Computed values

A lattice vacancy adjacent to a hydrogen interstitial defect in alpha-Ge (overall spin moment 1 μB when the defect charge is -2, 0 μB when it is -3) was studied in DFT (r2SCAN) (remark: less sure for a partly filled level; one charge would lose its carrier to a band; depends on the cell's size; such values missed their lab check), where its structural relaxation energy of the q = -2 state from the atomic positions of the q = -3 state equals 0.04 eV, its SHR in charge state -2, from the geometry of charge state -3 equals 2.6, its ħω_eff, charge state q = -2, along the -2/-3 configuration coordinate equals 14 meV, its structural relaxation energy of the q = -3 state from the atomic positions of the q = -2 state equals 0.04 eV, its SHR in charge state -3, from the geometry of charge state -2 equals 3.0 and its ħω_eff, charge state q = -3, along the -2/-3 configuration coordinate equals 15 meV.
Within hybrid DFT (HSE06), B on Si's site next to Ge on Si's site in α-quartz SiO2 (space group P3221) (charge +1, spin 1, about C1 symmetry, nucleus: Ge with 4 O at 1.71 to 1.79 Å, part of the defect, 3.55 Å from the atom with the most spin) (remark: HSE06, which gave the structure, may spread the hole too far) is found to have a ⁷³Ge NQCC (eQV_zz/h) of -35.5 MHz, a ηQ of 0.17, a local spin population from Voronoi analysis of 0.000 electrons, a s-orbital spin population in the atom's PAW sphere of -0.002 electrons, a site-projected net spin of p character (PAW sphere) of -0.002 electrons and a d-orbital spin population in the atom's PAW sphere of 0.004 electrons.
A phosphorus interstitial defect in Ru (space group P6_3/mmc) was studied in RPBE (remark: not checked against measurements), where its ΔEf relative to the most stable P site equals 2.65 eV.
the SiCl2Br + Cl⁻ channel of DEA to gaseous SiCl3Br was studied in PBE0-D3(BJ)//ωB97X-D3(BJ) (remark: not checked against measurements), where its thermodynamic threshold energy at 0 K equals 0.97 eV.
Within DFT (PBEsol), the Σ7 (0001) twist grain boundary in hcp Re (remark: the same calculation in r2SCAN missed its lab check) is found to have a GB energy of 0.954 J m⁻².
Within r²SCAN on r²SCAN+rVV10 geometries, a surface O atom (bonded to Cl of the adsorbate; accepting an H bond from O; 1.5 Å above the adsorbate-free surface's top heavy atom) beside reacted ClF3 (split into ClF2O (with O from the slab, on In) and F (on In)) on amorphous InGaZnO4 bearing 6.9 OH groups per square nanometer (areal coverage of 0.86 per square nanometer) (remark: one small patch, and a learned potential made the glass; the surface is metastable, as it has a lower form; other products may be lower) is found to have a ground-state Bader charge of O of -0.83 e.
Within DFT (r2SCAN), an In atom (bonded to 5 O; 3.84 Å from the defect) at an O vacancy holding one H (charge +1; as H on metal; the missing O was bonded to 3 In and 1 Zn; nearest metals In at 1.9 Å, Zn at 2.0 Å, In at 2.5 Å, In at 3.1 Å and Zn at 3.5 Å) in In-Ga-Zn oxide (amorphous, 4:2:3 metal atomic ratio) (remark: such values missed their lab check, which had only other elements; a learned potential made the glass) is found to have a ¹¹⁵In NMR quadrupolar coupling parameter C_Q of 267 MHz and an asymmetry parameter η of the electric field gradient tensor of 0.66.
The reaction O-H* + MoCl5 → O-MoCl4* + HCl at a full inhibitor layer of ethanol (bound by EtOH + OH* → C2H5O* + H2O; 3.4 per nm²) on Mo native oxide, modeled as a-MoO3 with 4.1 OH/nm² (cell footprint 1.46 nm²) was studied in r²SCAN+rVV10 (remark: not checked against measurements; one patch of a glass that a learned potential made), where its E(separated products) − E(separated reactants) equals -0.12 eV.
Within hybrid DFT (HSE06), Ge_S defect in a free-standing 2H-WS2 monolayer (remark: such sites, shapes and spins missed their lab check) is found to have a total magnetic moment (spin only) in charge state -1 of 1 μB, a nearest-neighbour Ge–W distance in charge state -1 of 2.52 Å, a net atomic charge of Ge from Bader analysis, charge state -1 of 0.01 e, a total magnetic moment (spin only) in charge state -2 of 0.0 μB, a nearest-neighbour Ge–W distance in charge state -2 of 2.64 Å and a net atomic charge of Ge from Bader analysis, charge state -2 of -0.03 e.
An In atom (neighbours O at 2.07, 2.10, 2.11, 2.12 and 2.39 Å; nearest metal Ga at 3.08 Å; 6.15 Å from the defect) at an O vacancy holding one H (charge 0; as H on metal; the missing O was bonded to 3 Ga; nearest metals Ga at 1.8 Å, Ga at 2.0 Å, Ga at 2.7 Å, Ga at 3.1 Å and Ga at 3.4 Å) in amorphous oxide of In and Ga in the atomic ratio 1:5 was studied in LAK on r²SCAN geometries (remark: a learned potential made the glass; this form is never the stable one in HSE06), where its s-orbital spin population in the atom's PAW sphere equals 0.005 electrons, its spin-up minus spin-down p occupancy of the atom's PAW sphere equals -0.001 electrons and its d-orbital spin population in the atom's PAW sphere equals 0.001 electrons.
Within ωB97M-V without VV10//ωB97X-D3(BJ), gaseous Zn(NHMe)2 (name: bis(methylamido)zinc) (remark: not checked against measurements) is found to have an α_iso (static, electronic) of 10.4 Å³.
Within RPBE//rev-vdW-DF2, CH3CHCH2* → CH3CCH2* + H* on the Al-terminated θ-CuAl2(001) surface is found to have a reaction barrier measured from the adsorbed reactant of 1.32 eV and a transition-state energy relative to the gas-phase reactant of 0.87 eV.
Within ωB97X-D3(BJ), the gas-phase reaction MoOCl4 + cyclo[OSiH2OSiH2OSiH2] → MoO(OSiH2OSiH2OSiH2Cl)Cl3 (second reactant: a molecular model of a siloxane ring of three Si; surface modeled: silica) (remark: the new group bends back onto the metal, which a surface may not allow) is found to have a Hirshfeld atomic charge q(Mo) in the product of 0.88 e and a Hirshfeld charge of the reaction-site Si atom in the product of 0.38 e.
surface decomposition of CH2CC* to CHCC* + H* on the Al termination of Al3Ta(110) was studied in r²SCAN+rVV10//rev-vdW-DF2 (remark: not checked against measurements), where its reaction energy E_rxn, non-interacting separate adsorbates equals -0.12 eV.
wurtzite ZnO with Sr on 8.33% of the cation sites (stress-free, one quasi-random Zn44Sr4O48 cell, lowest unconstrained path found for polarization reversal in 48 formula units) was studied in DFT (PBEsol) (remark: not checked against measurements), where its energy barrier for polarization reversal equals 47.8 meV per formula unit.
V adatom on free-standing graphene with a divacancy having 4 edge C atoms substituted by O (saddle-point geometry for through-sheet diffusion) was studied in r²SCAN+rVV10 (remark: the spin state depends on the k-mesh), where its site-projected moment of V (Hirshfeld scheme) equals 3.20 μB and its net spin moment equals 4 μB.
the calcium nickel arsenide Ca2Ni12As7 (space group P-6) (geometry optimized at the r²SCAN level) was studied in r²SCAN + Boltzmann transport with a constant relaxation time (remark: this method missed its lab check on Hall coefficients for a constant mean free path; the mean Hall coefficient's sign depends on the scattering that is assumed; so anisotropic that a polycrystal's value can lie far from the mean), where its ordinary Hall coefficient R0 at 295 K in a weak field parallel to a (negative for electron-like carriers) equals 2.08 ×10⁻¹⁰ m³/C, its low-field ordinary Hall coeff. (295 K, B ∥ c, n-type negative) equals -3.64 ×10⁻¹⁰ m³/C and its ordinary Hall coefficient R0 in the weak-field limit at 295 K, averaged over directions (negative for electron-like carriers) equals 0.175 ×10⁻¹⁰ m³/C.
the reaction CH3C(CH2)CH2* → tmm* + H* on Si-terminated tetragonal WSi2(112) (tmm: trimethylenemethane) was studied in r²SCAN+rVV10//rev-vdW-DF2 (remark: not checked against measurements), where its reaction energy E_rxn, non-interacting separate adsorbates equals -0.31 eV.
dissociative electron attachment to gas-phase SiCl2(CO) yielding SiCl(CO)⁻ + Cl was studied in ωB97M-V//ωB97X-D3(BJ) (remark: not checked against measurements), where its thermodynamic threshold energy at 0 K equals 2.33 eV.
Within r²SCAN+rVV10, polar orthorhombic (Pca21) ZrO2 with Sb on 6.25% of the cation sites and compensating vacancies on 1.56% of the O sites (stress-free, one quasi-random Zr30Sb2O63 cell, uniform polarization reversal with oxygen crossing the cation planes, through Pbcm) is found to have a mean anion displacement relative to the cations of 0.715 Å and an average dynamical charge per anion along the switching path of -2.08 e.
3-hexyne adsorbed on Si(100)-(2×1), with one H on each dimer atom (1.18 nm² cell, gas at 10 Pa) was studied in transition-state theory on r²SCAN+rVV10 (remark: not checked against measurements), where its log₁₀ of the equilibrium fractional surface coverage of the undissociated molecule at 250 °C, reactions excluded equals -9.4.
Within HISS, N-decorated O vacancy near the interface of amorphous SiO2 on amorphous InGaZnO4 (interface model 2) (0.5 Å into the a-InGaZnO4 from interface 2) (remark: one site in one model; not checked against measurements) is found to have a N binding energy at fixed charge state q = +1 (free-atom reference, positive = bound) of 4.48 eV and a N binding energy at fixed charge state q = 0 (free-atom reference, positive = bound) of 4.87 eV.
interstitial H in amorphous In-Ga-Zn oxide (In:Ga:Zn = 1:1:4) (charge -1, as a hydroxyl whose O is bonded to Zn at 1.94 Å, In at 2.06 Å, with the next O 1.5 Å from H) was studied in DFT (r2SCAN) (remark: a learned potential made the glass; this method's wavenumbers just missed their lab check), where its harmonic O-H stretching frequency equals 2694 cm^-1, its interatomic distance of the O–H bond equals 1.015 Å and its Bader charge of H equals 0.62 e.
Within PBE0-D3(BJ), the gas-phase reaction Al(Me-amd)(CH3)2 → Al(CH3NC(CH2)NCH3)(CH3) + CH4 (Me-amd: N,N'-dimethylacetamidinate) is found to have a transition-state imaginary frequency, given as a positive number of 1320 cm^-1, a dTS(C-H), breaking bond of 1.546 Å, a dTS(Al-C), breaking bond of 2.241 Å and a carbon-hydrogen distance in the activated complex (bond being formed) of 1.392 Å.